DFT results

Formula; Space group; System; Functional; Remark; Result
In3AlO6; Cmc2_1; -; MACE-MPA-0 (machine-learned potential); without LO-TO splitting; top zone-centre optical mode 736 1/cm
Na3ClBr2; P-3m1; -; DFT-HSE06; -; theoretical Eg 5.4 eV
Sc4PtNi2Al; R-3m; -1% biaxial strain in the (0001) plane; HSE12s; -; theoretical Eg 0.0 eV
Zn2V3MnO8; R-3m; -0.75% biaxial strain in the (0001) plane; DFT-r2SCAN; -; net magnetization 0.7 Bohr magnetons per atom
Zr3Co3Zn2Hg; Amm2; Amm2 atomic arrangement with 33% mixed pairs; DFT-HSE06; -; theoretical Eg 0.0 eV
BaAu3Si; P4/nmm; -; DFT (LDA); doubtful: it includes the strain energy of another functional's geometry; enthalpy of formation -0.6 eV per atom
Mg2Cd2ZnTe5; Imm2; -; DFT-r2SCAN; -; "hole effective mass mh* harmonically averaged over directions 0.337 m₀; median ħω of optical transitions 4.999 eV"
TiV2AlC2; P6_3/mmc; -; DFT (LDA); -; DOS near EF (about ±0.4 eV) 0.431 states/eV per atom
In5GaP3Sb3; P3m1; -; MACE-MPA-0 (machine-learned potential); without LO-TO splitting; top zone-centre optical mode 315 1/cm
CsSe3; P-1; -; DFT-r2SCAN; -; electron effective mass 1.06 m₀
C32H34N2O2S2; P-1; -; rVV10; doubtful: the cell isn't fully relaxed; electron effective mass 2.84 m₀
Ca2HgSn; Fm-3m; -; DFT (LDA); -; "onset energy of strong light absorption (abs. coeff. 10/μm) 0.295 eV; reflectance at 589 nm 59.45 %; n at 589 nm 2.160; Im(ñ) at 589 nm 3.365; n at 193 nm 0.881; Im(ñ) at 193 nm 1.271"